- trigonal Al3 As2 Sb1 (space group P3m1, No. 156), +1.5% uniaxial strain along [0001]: PBEsol lowest optical phonon at the zone centre (negative if imaginary) 51.54 cm⁻¹
- Mo1 Te2, nanosheet, -1.6% uniaxial strain in its plane, at right angles to a shortest lattice vector: LDA lowest optical phonon at the zone centre (negative if imaginary) 120.0 cm⁻¹
- rhombohedral Al1 Ga1 O3 (space group R3c, No. 161), -3% uniaxial strain along [0001]: PBE lowest optical phonon at the zone centre (negative if imaginary) 186.1 cm⁻¹
- cubic Pt3 Th1 (space group Pm3̄m, No. 221): SevenNet-0 (machine-learned potential) lowest optical phonon at the zone centre (negative if imaginary) 53.67 cm⁻¹
- hexagonal Mo1 S4 Zr1 (space group P6̄m2, No. 187), -2.4% biaxial strain in the (0001) plane: r²SCAN+rVV10 lowest optical phonon at the zone centre (negative if imaginary) 25.08 cm⁻¹
- orthorhombic Br1 Cl1 N2 Ti2 (space group Pmm2, No. 25), +1.5% biaxial strain in the (001) plane: PBE+D3(BJ) lowest optical phonon at the zone centre (negative if imaginary) 78.83 cm⁻¹
- Co2HfSi2 (space group I4/mmm), +2.4% uniaxial strain along [001]: PET-OMAD-S (machine-learned potential) lowest optical phonon at the zone centre (negative if imaginary) 134.9 cm⁻¹
- tetragonal Ba2 Hf1 O4 (space group I4/mmm, No. 139): PBE lowest optical phonon at the zone centre (negative if imaginary) 82.84 cm⁻¹, mean electronic relative permittivity 4.360
- orthorhombic C4 Si3 Sn1 (space group Amm2, No. 38): PET-OMat-S (machine-learned potential) lowest optical phonon at the zone centre (negative if imaginary) 154.6 cm⁻¹
- GeSiO4 (space group Cmmm), -2% biaxial strain in the (001) plane: rigid-ion Morse (force field) lowest optical phonon at the zone centre (negative if imaginary) 161.7 cm⁻¹
- β-MoGe₂ (space group I4/mmm, No. 139), -0.5% biaxial strain in the (001) plane: PBE lowest optical phonon at the zone centre (negative if imaginary) 187.5 cm⁻¹
- orthorhombic B4 In1 Zn1 (space group Pmmm, No. 47): SevenNet-0 (machine-learned potential) (remark: doubtful: it relaxed to a cell whose proportions differ from the given one's by over 8%) lowest optical phonon at the zone centre (negative if imaginary) -109.2 cm⁻¹